## NiAs-type titanium(II) sulfide, point defect Fe$_{Ti}$, 1 out of 18
HSEsol results
remark: doubtful: the cells may be in different spin or electronic states, so their differences needn't come from the stated change
net μ$_{spin}$ per cell: 5.215 Bohr magnetons

## HfIn$_2$MgO$_6$ (R3, rhombohedral), point defect Vac$_{Mg}^{0}$, 40-atom supercell
PBEsol+SOC results
net μ$_{spin}$ per cell: 1.998 Bohr magnetons
maximum spin magnetic moment on a single atom: 0.280 Bohr magnetons
largest absolute orbital contribution to an atom's magnetic moment: 0.003 Bohr magnetons

## Ba3NbFe2O9 (P-3m1), Rh substituting for Fe, 1 in 4
DFT-HSE06 results
net μ$_{spin}$ per cell: 14.87 Bohr magnetons
maximum spin magnetic moment on a single atom: 4.137 Bohr magnetons

## MnGa2SbO8 (Cmmm), neutral O vacancy (next to 1 Ga, 1 Mn and 1 Sb), 24-atom cell
HSE03 results
net μ$_{spin}$ per cell: 6 Bohr magnetons
maximum spin magnetic moment on a single atom: 2.738 Bohr magnetons

## thallous bromide (TlBr) (P6$_3$/mmc, hexagonal), point defect Zn$_{Tl}$, 1 out of 18
r2SCAN+rVV10 results
net μ$_{spin}$ per cell: 1 Bohr magnetons
maximum spin magnetic moment on a single atom: 0.182 Bohr magnetons

## manganese(II) pyrovanadate (Mn$_2$V$_2$O$_7$) (P$\bar{1}$, triclinic), neutral vanadium on the Mn site, 66-atom supercell
DFT-r2SCAN results
net μ$_{spin}$ per cell: 58 Bohr magnetons
maximum spin magnetic moment on a single atom: 4.237 Bohr magnetons

## γ-nickel(II) orthosilicate, point defect Be$_{Ni}$, with 12.5% beryllium
DFT-r2SCAN results
net μ$_{spin}$ per cell: 14 Bohr magnetons
maximum spin magnetic moment on a single atom: 1.678 Bohr magnetons

## copper aluminum telluride (CuAlTe$_2$), point defect Vac$_{Cu}^{0}$ in a sheet, 36-atom supercell
DFT-r2SCAN results
remark: doubtful
net μ$_{spin}$ per cell: 1 Bohr magnetons

## ordered HgSe$_{0.25}$Te$_{0.75}$ (P$\bar{4}$m2, tetragonal), point defect Sb$_{Se}$, 1 out of 4
MVS results
remark: doubtful
net μ$_{spin}$ per cell: 0.285 Bohr magnetons
maximum spin magnetic moment on a single atom: 0.051 Bohr magnetons

## Ag$_3$Se$_4$V (P$\bar{4}$3m, cubic), neutral vanadium on the Ag site, 32-atom supercell
r2SCAN+D3(BJ)-ATM results
net μ$_{spin}$ per cell: 4 Bohr magnetons
maximum spin magnetic moment on a single atom: 1.778 Bohr magnetons

## CaMoSiO5 (C2/c), neutral Ca vacancy, 32-atom cell
DFT-HSE06 results
remark: doubtful
net μ$_{spin}$ per cell: 6 Bohr magnetons

## CCuNS (P6$_3$mc, hexagonal), point defect W$_{Cu}$, 1 out of 8
TASK results
net μ$_{spin}$ per cell: 0.997 Bohr magnetons
maximum spin magnetic moment on a single atom: 0.434 Bohr magnetons

## rhombohedral AlBiO$_3$, point defect Ni$_{Bi}$, 1 out of 8
r2SCAN+rVV10 results
net μ$_{spin}$ per cell: 3 Bohr magnetons
maximum spin magnetic moment on a single atom: 1.702 Bohr magnetons

## NiZnGeO4 (Cmcm), F substituting for O (3-fold site), 12.5% F
LDA+U results
remark: not the ground state; doubtful: the moment doesn't fit the electron count, so bands are partly filled on this k-mesh
net μ$_{spin}$ per cell: 3.302 Bohr magnetons
maximum spin magnetic moment on a single atom: 1.736 Bohr magnetons

## C$_4$HfNbV$_2$ (R3m, rhombohedral), point defect Mn$_{V}$ (site 1 of 4), with 25% manganese
DFT (LDA) results
remark: doubtful
net μ$_{spin}$ per cell: 1.841 Bohr magnetons

## Ca2Al2O5 (Ima2), Bi substituting for Ca, 1 in 8
rSCAN results
net μ$_{spin}$ per cell: 1 Bohr magnetons
maximum spin magnetic moment on a single atom: 0.421 Bohr magnetons